First-principles data

IrSiTe (P2$_1$/c, No. 14) / r2SCAN+rVV10 / atomic volume 19.3 Å³/atom